Simulation summary

TiAl2PbO6 (space group I-42m), under 10 GPa pressure by PET-OMat-S (machine-learned potential) -> cell volume per atom 10 Å³/atom
ordered Hf0.25Zr0.75O2 (space group P2) by DFT (PBE) -> bulk modulus 166 GPa
ordered Ge0.5Sn0.5N (space group R-3m) by MACE-MPA-0 (machine-learned potential) -> formation energy 0.5 eV per atom
Ru2W (space group Fd-3m) by DFT (PBE) -> cell volume per atom 15 Å³/atom